Calculated properties

Within transition-state theory on rev-vdW-DF2//r2SCAN+rVV10, the reaction AcOH → OAc* + H* (by O-H scission, opening one of the surface's Si-N bonds; AcOH = acetic acid) on amorphous Si3N4 with 4.3 NH2 and 4.3 NH per nm² (1.16 nm² cell, gas at 10 Pa) (remark: this method missed its lab check on sticking probabilities; its edge-sharing tetrahedra may be unusually reactive; one patch of a glass that a learned potential made; the product can fall back, so it assumes a further step that takes 1 s; the slab has a lower form; with estimated vibrations) is found to have a log10 of the net turnover frequency in s⁻¹ at 150 °C, neglecting competing reactions of -0.9, a log10 of the net turnover frequency in s⁻¹ at 250 °C, neglecting competing reactions of -3.4, a log10 of the net turnover frequency in s⁻¹ at 350 °C, neglecting competing reactions of -5.1 and a log10 of the net turnover frequency in s⁻¹ at 450 °C, neglecting competing reactions of -6.3.